PET-OMAD-S (machine-learned potential) gives Pb3SiO8 (Immm, no. 71) (remark: doubtful: the cell and its end members may not have kept one structure) an E_mix (ref. PbO2 and SiO2, both P42/mnm) of 116.0 meV/atom.

revPBE+D3 predicts that PbSiO4 (I41md, no. 109) (remark: doubtful: it includes the strain energy of another functional's geometry) has an E_mix (ref. PbO2 and SiO2, both P42/mnm) of 219.7 meV/atom.